We ran r²SCAN on TaV2Al (P4/mmm) and found that its maximum sphere-projected spin moment is 1.93 μB and its energy of the lowest competing magnetic order relative to the lowest altermagnetic order is -197 meV per magnetic atom.